formula  system  theory  remark  log10 of the summed rate of all one-step unimolecular decomposition pathways in s⁻¹ at 100 °C  log10 of the summed rate of all one-step unimolecular decomposition pathways in s⁻¹ at 200 °C  log10 of the summed rate of all one-step unimolecular decomposition pathways in s⁻¹ at 300 °C  log10 of the summed rate of all one-step unimolecular decomposition pathways in s⁻¹ at 400 °C  temperature at which the total single-step unimolecular decomposition rate constant reaches 0.01 s⁻¹ [°C]
gaseous CF2C(OH)CHC(CF3)OH  10 Pa in 100 Pa of N2  unimolecular rate theory on r2SCAN-D4//PBE0-D3(BJ)  the same calculation in ωB97M-V missed its lab check on main-group rates; faster routes may be missing  -10.0  -5.0  -1.7  0.5  290